MoRh$_{2}$Al$_{3}$ (P4/mmm) by DFT-HSE06 → elastic constant C33 301.3 GPa, elastic constant C44 121.8 GPa, Poisson's ratio (Hill average) 0.316
InAl4N3As2 (I-4m2) by DFT (LDA) → elastic constant C33 142.7 GPa, elastic constant C44 39.42 GPa, Poisson's ratio (Hill average) 0.344, Vickers hardness (empirical estimate) 6.490 GPa, longitudinal speed of sound in a polycrystal 6.229 km/s, transverse speed of sound in a polycrystal 3.038 km/s
CaNiC (P4$_{2}$/mmc) by DFT-r2SCAN → elastic constant C33 131.1 GPa, elastic constant C44 31.62 GPa, Poisson's ratio (Hill average) 0.299, longitudinal speed of sound in a polycrystal 6.510 km/s, transverse speed of sound in a polycrystal 3.485 km/s, elastic Debye temperature 461.7 K
Pd$_{2}$Zn$_{3}$ (R$\bar{3}$m) by DFT-PBEsol → elastic constant C33 219.3 GPa, elastic constant C44 38.82 GPa, Poisson's ratio (Hill average) 0.369, longitudinal speed of sound in a polycrystal 4.511 km/s, transverse speed of sound in a polycrystal 2.056 km/s, elastic Debye temperature 287.5 K
ZrTaSnS6 (P3m1) by HSE06+D3(BJ) → elastic constant C33 55.97 GPa, elastic constant C44 17.54 GPa, Poisson's ratio (Hill average) 0.225
Zr$_{5}$S$_{2}$Se$_{6}$Te$_{2}$ (P3m1) by rVV10 → elastic constant C33 43.53 GPa, elastic constant C44 10.82 GPa, Poisson's ratio (Hill average) 0.248
AgZnVO$_{4}$ (I$\bar{4}$) by HISS → elastic constant C33 84.22 GPa, elastic constant C44 21.53 GPa, Poisson's ratio (Hill average) 0.366, longitudinal speed of sound in a polycrystal 4.425 km/s, transverse speed of sound in a polycrystal 2.036 km/s, elastic Debye temperature 274.2 K
ScHf$_{3}$O$_{2}$S$_{2}$ (P3m1) by DFT-PBEsol → elastic constant C33 260.2 GPa, elastic constant C44 103.7 GPa, Poisson's ratio (Hill average) 0.294, longitudinal speed of sound in a polycrystal 5.326 km/s, transverse speed of sound in a polycrystal 2.876 km/s, elastic Debye temperature 398.3 K
Hf2MoC3 (P-3m1) by DFT-PBEsol → elastic constant C33 529.0 GPa, elastic constant C44 228.8 GPa, Drude plasma energy (mean over directions) 3.095 eV, Drude plasma energy (in the basal plane) 3.051 eV, Drude plasma energy (along c) 3.179 eV, resistivity times mean free path, ρλ (mean over directions) 23.48 10⁻¹⁶ Ω m²
Y$_{2}$Au$_{2}$Te (P$\bar{6}$m2) by DFT-HSE06 → elastic constant C33 78.59 GPa, elastic constant C44 5.83 GPa, Poisson's ratio (Hill average) 0.418, longitudinal speed of sound in a polycrystal 3.123 km/s, transverse speed of sound in a polycrystal 1.174 km/s, elastic Debye temperature 132.6 K
Ta2V3Fe (R-3m) by DFT-HSE06 → elastic constant C33 391.5 GPa, elastic constant C44 109.5 GPa, Poisson's ratio (Hill average) 0.320, longitudinal speed of sound in a polycrystal 5.785 km/s, transverse speed of sound in a polycrystal 2.978 km/s, elastic Debye temperature 410.0 K
Hf$_{2}$V$_{3}$Co (R$\bar{3}$m) by HSEsol → elastic constant C33 278.6 GPa, elastic constant C44 92.29 GPa, Poisson's ratio (Hill average) 0.330, longitudinal speed of sound in a polycrystal 5.258 km/s, transverse speed of sound in a polycrystal 2.651 km/s, elastic Debye temperature 359.1 K
ordered TiS$_{1.5}$Te$_{0.5}$ (P3m1) by r2SCAN+rVV10 → elastic constant C33 39.03 GPa, elastic constant C44 5.98 GPa, Poisson's ratio (Hill average) 0.275
Sc$_{4}$Au$_{3}$In (R$\bar{3}$m) by DFT-HSE06 → elastic constant C33 181.8 GPa, elastic constant C44 35.99 GPa, Poisson's ratio (Hill average) 0.320, longitudinal speed of sound in a polycrystal 4.146 km/s, transverse speed of sound in a polycrystal 2.133 km/s, elastic Debye temperature 261.1 K
SrNi$_{2}$Zn$_{3}$ (P6/mmm) by DFT-PBEsol → elastic constant C33 168.3 GPa, elastic constant C44 51.71 GPa, Drude plasma energy (mean over directions) 5.634 eV, Drude plasma energy (in the basal plane) 4.678 eV, Drude plasma energy (along c) 7.175 eV, resistivity times mean free path, ρλ (mean over directions) 9.849 10⁻¹⁶ Ω m²
CaRu$_{2}$GeAs (I4mm) by DFT-HSE06 → elastic constant C33 166.4 GPa, elastic constant C44 51.56 GPa, Poisson's ratio (Hill average) 0.255, longitudinal speed of sound in a polycrystal 5.382 km/s, transverse speed of sound in a polycrystal 3.086 km/s, elastic Debye temperature 390.8 K
SrNiZnAl2 (I4mm) by HSEsol → elastic constant C33 99.46 GPa, elastic constant C44 40.79 GPa, Poisson's ratio (Hill average) 0.300, longitudinal speed of sound in a polycrystal 4.885 km/s, transverse speed of sound in a polycrystal 2.611 km/s, elastic Debye temperature 325.4 K
HfPt2SSe5 (P3m1) by rVV10 → elastic constant C33 36.87 GPa, elastic constant C44 17.92 GPa, Poisson's ratio (Hill average) 0.243
HfTa$_{2}$Nb$_{3}$C$_{6}$ (P4mm) by DFT-PBEsol → elastic constant C33 726.3 GPa, elastic constant C44 184.2 GPa, Poisson's ratio (Hill average) 0.212, longitudinal speed of sound in a polycrystal 7.463 km/s, transverse speed of sound in a polycrystal 4.512 km/s, elastic Debye temperature 664.3 K
C4NbTi2W (R3m, No. 160) by DFT-PBEsol → elastic constant C33 530.4 GPa, elastic constant C44 231.1 GPa, Poisson's ratio (Hill average) 0.227, longitudinal speed of sound in a polycrystal 8.278 km/s, transverse speed of sound in a polycrystal 4.921 km/s, elastic Debye temperature 746.7 K
Ga$_{4}$PAs$_{2}$Sb (I$\bar{4}$) by LC-ωPBE → elastic constant C33 142.8 GPa, elastic constant C44 70.71 GPa, Poisson's ratio (Hill average) 0.242, Vickers hardness (empirical estimate) 8.462 GPa, longitudinal speed of sound in a polycrystal 5.520 km/s, transverse speed of sound in a polycrystal 3.220 km/s
Sr$_{2}$Zn$_{2}$GeSn (P$\bar{6}$m2) by DFT-HSE06 → elastic constant C33 55.35 GPa, elastic constant C44 31.18 GPa, Poisson's ratio (Hill average) 0.188, longitudinal speed of sound in a polycrystal 4.175 km/s, transverse speed of sound in a polycrystal 2.587 km/s, elastic Debye temperature 284.1 K
CaZn$_{2}$O$_{3}$ (P31m) by DFT-PBEsol → elastic constant C33 141.9 GPa, elastic constant C44 27.64 GPa, Poisson's ratio (Hill average) 0.388, longitudinal speed of sound in a polycrystal 5.775 km/s, transverse speed of sound in a polycrystal 2.472 km/s, elastic Debye temperature 350.4 K
BaAuGa$_{3}$ (I4mm) by DFT-HSE06 → elastic constant C33 85.42 GPa, elastic constant C44 37.10 GPa, Poisson's ratio (Hill average) 0.290, longitudinal speed of sound in a polycrystal 3.505 km/s, transverse speed of sound in a polycrystal 1.906 km/s, elastic Debye temperature 223.2 K
K4HgSb2 (R-3m) by DFT-PBEsol → elastic constant C33 33.59 GPa, elastic constant C44 3.02 GPa, Poisson's ratio (Hill average) 0.305, longitudinal speed of sound in a polycrystal 2.547 km/s, transverse speed of sound in a polycrystal 1.350 km/s, elastic Debye temperature 127.9 K
Sc$_{3}$HfGa$_{2}$C$_{2}$ (P3m1) by DFT-PBEsol → elastic constant C33 203.2 GPa, elastic constant C44 58.82 GPa, Poisson's ratio (Hill average) 0.233, longitudinal speed of sound in a polycrystal 5.758 km/s, transverse speed of sound in a polycrystal 3.399 km/s, elastic Debye temperature 440.4 K
Ru$_{3}$ZnGa$_{2}$ (P4/mmm) by DFT-PBEsol → elastic constant C33 292.9 GPa, elastic constant C44 136.9 GPa, Poisson's ratio (Hill average) 0.308, longitudinal speed of sound in a polycrystal 5.752 km/s, transverse speed of sound in a polycrystal 3.032 km/s, elastic Debye temperature 425.7 K
LaZnSi (I41md) by DFT-HSE06 → elastic constant C33 182.0 GPa, elastic constant C44 64.73 GPa, Poisson's ratio (Hill average) 0.188, longitudinal speed of sound in a polycrystal 5.335 km/s, transverse speed of sound in a polycrystal 3.306 km/s, elastic Debye temperature 383.9 K
Hf$_{2}$PtS$_{4}$Se$_{2}$ (P3m1) by HSE06+D3(BJ) → elastic constant C33 52.48 GPa, elastic constant C44 20.16 GPa, Poisson's ratio (Hill average) 0.215
SrCuSn (P6$_{3}$/mmc) by DFT-PBEsol → elastic constant C33 43.69 GPa, elastic constant C44 25.31 GPa, Drude plasma energy (mean over directions) 4.348 eV, Drude plasma energy (in the basal plane) 5.178 eV, Drude plasma energy (along c) 1.755 eV, resistivity times mean free path, ρλ (mean over directions) 13.37 10⁻¹⁶ Ω m²
Zr$_{2}$Ge (I4/mcm) by HISS+SOC → elastic constant C33 272.1 GPa, elastic constant C44 119.6 GPa, Poisson's ratio (Hill average) 0.194, longitudinal speed of sound in a polycrystal 6.230 km/s, transverse speed of sound in a polycrystal 3.839 km/s, elastic Debye temperature 465.9 K
Be$_{2}$CdZnO$_{4}$ (P3m1) by DFT-PBEsol → elastic constant C33 393.3 GPa, elastic constant C44 24.54 GPa, Poisson's ratio (Hill average) 0.365, longitudinal speed of sound in a polycrystal 6.155 km/s, transverse speed of sound in a polycrystal 2.837 km/s, elastic Debye temperature 441.7 K